DFT results

1. KHg(OCN)3 in Pnma, No. 62: r2SCAN meta-GGA ΔE(VB1–VB2) 0.00 eV
2. Cs2ThS3 in C2/m, No. 12: r²SCAN+rVV10 shifted to the HSE06 gap direct absorption edge (α = 1 μm⁻¹) 3.91 eV, calculated absorption onset energy minus bandgap 0.28 eV, direct absorption edge (α = 10 μm⁻¹) 4.11 eV, α_direct at λ = 589 nm 0.00 per μm, η_max of an ideal 0.5 μm thick solar cell (direct transitions only) 0.1 %
3. BaY4In5 in P4/mmm, No. 123: r2SCAN meta-GGA imaginary dielectric function ε_2 (interband only) at 0.5 eV 40, imaginary dielectric function ε_2 (interband only) at 0.75 eV 27, imaginary dielectric function ε_2 (interband only) at 1 eV 35, imaginary dielectric function ε_2 (interband only) at 1.25 eV 33, imaginary dielectric function ε_2 (interband only) at 1.5 eV 26, imaginary dielectric function ε_2 (interband only) at 2 eV 23
4. AgBO2 in Cc, No. 9: HSE06 hybrid DFT calculated smallest direct band-gap energy E_g,dir 2.83 eV, calculated fundamental gap including spin–orbit effects 2.75 eV
5. Ba6SnN2 in C2/c, No. 15: r²SCAN+rVV10 formation energy from the elements -0.6 eV/atom
6. C11H9BrO4 in P21, No. 4: r²SCAN+rVV10 closest C–H contact distance 1.08 Å, closest C–O contact distance 1.22 Å, d_NN(C–C) 1.35 Å, closest C–Br contact distance 1.89 Å
7. La3Co2Cu in P21/c, No. 14: r2SCAN meta-GGA partial DOS of La 5d states at E_F per eV and La atom 0.60, partial DOS of La 4f states at E_F per eV and La atom 0.059, partial DOS of Co 3d states at E_F per eV and Co atom 0.52, partial DOS of Cu 3d states at E_F per eV and Cu atom 0.077
8. Tl3Nd2DyS6 in C2/m, No. 12: HSE06 hybrid DFT (remark: 4f levels left out) calculated E_g 2.2 eV
9. Y2VIr4Ge3 in P-4m2, No. 115: r2SCAN meta-GGA yttrium electric field gradient (V_zz) 2.97 ×10²¹ V/m², (V_xx − V_yy)/V_zz at the Y site 0.70, vanadium electric field gradient (V_zz) -1.10 ×10²¹ V/m², (V_xx − V_yy)/V_zz at the V site 0.00, V NQCC (absolute value) 1.38 MHz, maximum vanadium nuclear quadrupole resonance (NQR) frequency 0.297 MHz
10. K3LuGe2O7 in P63/mmc, No. 194: r2SCAN meta-GGA number of electrons in occupied 4s states per Ge atom 0.5, mean energy of the filled germanium 4s states measured from the valence band edge -6.73 eV, number of electrons in occupied 4p states per Ge atom 1.0, mean energy of the filled germanium 4p states measured from the valence band edge -3.55 eV, number of electrons in occupied 2p states per O atom 5.1, mean energy of the filled oxygen 2p states measured from the valence band edge -1.75 eV
11. AuSn3Te4 in R3m, No. 160: r²SCAN+rVV10 calculated fundamental gap including spin–orbit effects 0.00 eV
12. Y2SnSb in Cmcm: r²SCAN+rVV10 Fermi-level density of states 0.35 per eV per atom
13. Ni2Au2In in Imma, No. 74: r2SCAN meta-GGA nickel electric field gradient (V_zz) -0.78 ×10²¹ V/m², (V_xx − V_yy)/V_zz at the Ni site 0.05, Ni NQCC (absolute value) 3.05 MHz, maximum nickel nuclear quadrupole resonance (NQR) frequency 1.52 MHz, indium electric field gradient (V_zz) 11.0 ×10²¹ V/m², (V_xx − V_yy)/V_zz at the In site 0.82
14. Pt3Ag2 in I4/mmm, No. 139: r2SCAN meta-GGA Fermi-level density of states 0.97 per eV per atom
15. Ag5Se2F2 in C2/m, No. 12: r2SCAN meta-GGA imaginary dielectric function ε_2 (interband only) at 0.5 eV 19, imaginary dielectric function ε_2 (interband only) at 0.75 eV 8.4, imaginary dielectric function ε_2 (interband only) at 1 eV 4.6, imaginary dielectric function ε_2 (interband only) at 1.25 eV 2.1, imaginary dielectric function ε_2 (interband only) at 1.5 eV 2.5, imaginary dielectric function ε_2 (interband only) at 2 eV 2.7
16. KCr3F9 in Amm2: r²SCAN+U formation energy from the elements -3.0 eV/atom
17. Ca3Ir2Si4 in C2/m, No. 12: r2SCAN meta-GGA volume-normalised absorption cross-section of a small spherical particle in water over 400–700 nm 16 μm²/μm³, volume-normalised absorption cross-section of a small spherical particle in water over 700–1350 nm 7.4 μm²/μm³
18. Cs3Mo2O6F3 in P63/mmc: r2SCAN meta-GGA ab-plane hole mass 8.8 m_0, m*_h,∥c 8.7 m_0
19. YScGa4 in F-43m: r2SCAN meta-GGA formation energy from the elements -0.6 eV/atom
20. Bi3GaO6 in Cmc21: r2SCAN meta-GGA calculated change in the smallest direct energy gap per unit volumetric strain 2.96 eV, inverse volume compressibility 52.5 GPa
21. V2Mn3Ge2 in R3m, No. 160: r2SCAN meta-GGA imaginary dielectric function ε_2 (interband only) at 0.5 eV 42, imaginary dielectric function ε_2 (interband only) at 0.75 eV 27, imaginary dielectric function ε_2 (interband only) at 1 eV 21, imaginary dielectric function ε_2 (interband only) at 1.25 eV 22, imaginary dielectric function ε_2 (interband only) at 1.5 eV 18, imaginary dielectric function ε_2 (interband only) at 2 eV 23
22. Ca4Mn3RuSi4 in P-4m2, No. 115: r2SCAN meta-GGA Drude plasma energy ħΩ_p 1.97 eV, root-mean-square Fermi velocity 3.39 ×10⁵ m/s, ρ_0λ product 44.4 ×10⁻¹⁶ Ω m², smallest principal plasma frequency 0.40 eV, maximum Drude plasma frequency 2.39 eV, resistivity–mean free path product along the best axis 30.1 ×10⁻¹⁶ Ω m²
23. Na4Ce3PuS8 in R-3m, No. 166: HSE06 hybrid DFT calculated E_g 2.8 eV
24. LiCr2AsO6 in R3, No. 146: r²SCAN+U lithium electric field gradient (V_zz) 0.103 ×10²¹ V/m², (V_xx − V_yy)/V_zz at the Li site 0.00, Li NQCC (absolute value) 0.099 MHz, maximum lithium nuclear quadrupole resonance (NQR) frequency 0.050 MHz, arsenic electric field gradient (V_zz) 1.16 ×10²¹ V/m², (V_xx − V_yy)/V_zz at the As site 0.00
25. Mg2CoCr3S8 in R-3m, No. 166: r²SCAN shifted to the HSE06 gap calculated absorption onset energy minus bandgap 0.41 eV, direct absorption edge (α = 10 μm⁻¹) 2.94 eV, α_direct at λ = 589 nm 0.00 per μm, η_max of an ideal 0.5 μm thick solar cell (direct transitions only) 11.7 %
26. Fr2RbBr3 in P-3m1, No. 164: HSE06 hybrid DFT calculated smallest direct band-gap energy E_g,dir 5.15 eV, calculated fundamental gap including spin–orbit effects 4.92 eV, calculated direct gap E_g,dir with spin-orbit coupling included 4.94 eV
27. NbRh4Zn3 in P4/mmm, No. 123: r2SCAN meta-GGA atomic volume 14 Å3/atom
28. MnFe3S4 in P-43m, No. 215: r2SCAN meta-GGA rigidity modulus 22.0 GPa, elastic modulus (E) 54.9 GPa, Poisson's ratio ν 0.25, density 3.66 g/cm3, inverse volume compressibility 36.6 GPa, universal elastic anisotropy index 0.19
29. Li5WO5 in C2/m, No. 12: r²SCAN+U highest spin moment in any atom-centred sphere 0.41 μ_B
30. LaRuGa in P4/nmm, No. 129: r2SCAN meta-GGA interband ε_2 averaged over 800–2500 nm 28
31. NaLuO2 in R-3m, No. 166: r²SCAN with spin–orbit coupling valence-band spin splitting Δ_v 0.00 meV, VB spin-splitting coefficient α 0.00 eV Å, conduction-electron spin splitting 0.00 meV, conduction-band spin-splitting coefficient α 0.00 eV Å
32. CoAuSn4 in P4/mmm, No. 123: r2SCAN meta-GGA unscreened free-carrier plasma energy ħω_p 5.07 eV, lowest plasmon energy 14.24 eV, plasmonic quality factor −ε_1/ε_2 at 633 nm 0.02, total solar absorptance of an opaque surface 36 %, visible light transmission (VLT) through a 10 nm film 14 %, width of the hyperbolic frequency range 0.00 eV